Simulation summary

When MgSbF5 (space group C2/c) is calculated with r²SCAN+rVV10, the highest Γ-point phonon frequency without LO–TO splitting is 560 1/cm, the dS/dΩ of the strongest Raman line within 120–400 cm⁻¹ is 15.1 10⁻⁹ per cm and steradian, the Raman area ratio A_peak/A_total (strongest peak within 120–400 cm⁻¹ over full spectrum) is 10 % and the combined scattering efficiency of all Raman peaks from 120 to 400 cm⁻¹ (longitudinal optical phonons omitted) is 52.3 10⁻⁹ per cm and steradian. When chalcopyrite ZnGeP2 (space group I-42d) is calculated with a model fitted to full electron-phonon transport (PBEsol, on bands fitted to HSE06's, with spin-orbit coupling), the maximum p-type power factor (direction-averaged, from a model fitted to full matrix elements) is 24 μW/(cm K²). When Ti3NbIr2 (space group P4mm) is calculated with r²SCAN, from the optical spectrum, the Drude plasma frequency is 3.31 eV. We ran DD-r²SCANH with spin-orbit coupling on Cs2In4O7 (space group P-31m) and found that its smallest vertical gap relative to the band gap Eg, both from DD-r2SCANH is 0.09 eV. When BiSb3Te3 (space group R-3m) is calculated with r²SCAN+rVV10, the rigidity modulus is 22 GPa and the Young's modulus of elasticity is 54 GPa. We ran r²SCAN+rVV10 on the (101) surface plane of SrIr2In2 (space group I4/mmm) and found that its work function φ is 2.99 eV. When antiperovskite Mg3SbN is calculated with r²SCAN+rVV10, the enthalpy of formation is -0.78 eV atom⁻¹. We ran r²SCAN, an upper bound on NaYMgMoO6 (space group P21) and found that its potential well depth ΔE of the polar state is 32.4 meV/atom and its polarisation reversal barrier is 32.4 meV/atom. We ran r2SCAN meta-GGA on ordered W0.5Mo0.5 (space group P4/nmm) and found that its enthalpy of formation is 0.00 eV atom⁻¹. We ran r2SCAN meta-GGA on V2Mn3Al (space group P-3m1) and found that its bulk modulus B is 97 GPa. When HfWO4 (space group I41/amd) is calculated with r²SCAN+U, the calculated electronic band gap is 3.22 eV. Experimentally, Ni (Fm-3m) has a mean surface energy of 2.28 J/m² (solid-vapor surface). When the (111) surface plane of Ni (space group Fm-3m) is calculated with r2SCAN meta-GGA, the γ_surf is 2.13 J m⁻². When the (111) surface plane of Ni6GaSi (space group Fm-3m) is calculated with r2SCAN meta-GGA, the γ_surf is 1.93 J m⁻². We ran Boltzmann equation in r²SCAN on TiGe2O6 (space group C2/c) and found that its relative coherence contribution to the lattice thermal conductivity at room temperature (BTE, r2SCAN) is 13.75 %, its r2SCAN anisotropy ratio (max/min) of the lattice thermal conductivity κL at room temperature is 1.96, its lattice thermal conductivity along the least conductive direction at room temperature (r2SCAN) is 2.48 W/m·K, its mean relative phonon linewidth at room temperature (r2SCAN) is 2.7 % and its lattice thermal conductivity (κxx + κyy + κzz)/3 at room temperature (r2SCAN, BTE) is 3.36 W/m·K. When HfZr2N (space group Cmc21) is calculated with Eliashberg theory (on r²SCAN's linear response, with PBEsol's spin-orbit correction), the Sommerfeld constant from r2SCAN with any spin-orbit coupling correction included is 7.16 mJ/(mol K²), the r2SCAN superconducting critical temperature from the anisotropic Eliashberg equations with any spin–orbit coupling (SOC) correction applied is 0.0 K, the electron-phonon coupling constant λ is 0.31, the superconducting critical temperature Tc from the isotropic Eliashberg equations is 0.0 K, the product λ⟨ω²⟩ of EPC constant and mean square phonon frequency in r2SCAN, with any SOC correction is 228 meV² and the α²F-weighted log-average phonon energy from r2SCAN, including any correction for SOC is 22.0 meV. We ran HSE06 hybrid DFT on HgZr2O5 (space group Cmcm) and found that its high-frequency dielectric constant is 4.15, its lowest zone-center optical phonon frequency is -16 1/cm and its highest Γ-point phonon frequency including LO–TO splitting is 776 1/cm.